DFT results

HSE06 run on ZnAu2F8 in P2_1/c, No. 14 finished: unit cell dimension a = 5.565 Å, cell length b = 5.881 Å, c = 11.04 Å
r2SCAN+D3(BJ) run on ordered GeS1.5Se0.5 in Cm, No. 8, P_S (site 2 of 3), 16.7% P doping finished: unit cell dimension a = 11.18 Å, cell length b = 5.932 Å, c = 5.311 Å, mean distance between the dopant and its 2 nearest neighbours = 2.315 Å, ΔV_atom/V_atom = -2.354 %
r2SCAN+SOC run on Zr4PtCu(100) surface in I422, No. 97, t_film = 13.3 Å finished: DOS near E_F (about ±0.2 eV) = 1.096 states/eV per atom
HSEsol run on hexagonal perovskite cesium vanadium trichloride(11-20) surface, t_film = 10.8 Å (remark: not the ground state) finished: ionization potential (IP) = 4.64 eV
mTASK run on MgCd2S2Se(100) surface in Imm2, No. 44, t_film = 8.3 Å finished: ionization potential (IP) = 6.36 eV
HSE06 run on BeCd2ZnS4(11-20) surface in R3m, No. 160, t_film = 7.7 Å finished: theoretical band-gap energy = 3.14 eV
DD-RSH-CAM run on zinc silicon nitride (ZnSiN2) in R3m, No. 160, neutral Zn_i, supercell of 28 atoms finished: theoretical maximum bandgap in the neighbourhood of the Fermi energy = 2.962 eV, theoretical ε(lowest unoccupied) − ε(highest occupied) = 2.962 eV
MS-B86bl run on D024 TiPt3, Lu_Ti (site 2 of 2), 1 of 8 replaced (remark: doubtful: it includes the strain energy of another functional's geometry) finished: ΔE_sub = -0.38 eV
EAM (force field) run on Pt2Cu3 in P4/mmm (remark: doubtful: it relaxed to a cell whose proportions differ from the given one's by over 8%) finished: bulk elastic modulus = 164 GPa
PBEsol run on SrBi2Al2O7 in R32, Si substituting for Al, 1 in 8 finished: ΔE_sub = 0.79 eV
r2SCAN+SOC run on LaScPd2Ga2(10-10) surface in P-3m1, No. 164, t_film = 15.4 Å finished: workfunction = 4.26 eV
SOGGA run on La6Sn2NO in Fm-3m, No. 225, C_O, 1 of 4 replaced (remark: doubtful: it includes the strain energy of another functional's geometry) finished: ΔE_sub = 5.95 eV
LDA run on CaOBr in C2/m, No. 12, two-dimensional (2D) nanosheet, 2-layer finished: electron affinity = 5.16 eV
LDA (VWN) run on Pb2Sn2TeS3 in P4/mmm, No. 123 (remark: doubtful: it includes the strain energy of another functional's geometry) finished: ΔE_mix vs. P4/mmm PbSnS2 and P4/mmm PbSnTe2 = 83.05 meV/atom
PBEsol run on La6CN2(110) surface in P-1, No. 2, t_film = 9.3 Å (remark: doubtful: the cells may differ in a second way, such as a distortion that only some of them made, so their differences needn't come from the stated change) finished: workfunction = 2.63 eV
TM run on cubic SrTiO3 in Pm-3m, Er substituting for Sr, 1 in 8 (remark: doubtful) finished: cell spin magnetic moment = 2.644 μ_B, highest spin moment of any atom = 2.607 μ_B